Simulation summary

According to r2SCAN meta-GGA, Be4ThN4 [Cmmm] has a ρ_calc of 6.24 g/cm^3 and a cohesive energy per atom of 5.81 eV atom⁻¹.
At the r2SCAN meta-GGA level, La2Zr2O5S2 [I4/mmm] shows a ρ_calc of 5.07 g/cm^3, a formation energy with respect to competing phases of -9 meV per atom and a cohesive energy per atom of 6.99 eV atom⁻¹.
At the r2SCAN meta-GGA level, Sc6PtCu26Al3 [No. 115] shows a ρ_calc of 7.54 g/cm^3, a formation energy with respect to competing phases of 5 meV per atom, a cohesive energy per atom of 4.23 eV atom⁻¹ and a DOS at the Fermi level of 0.50 per eV per atom.
According to r2SCAN+U, Lu7CdW4O24 [No. 1] has a ρ_calc of 9.45 g/cm^3 and a DOS at the Fermi level of 0.452 per eV per atom.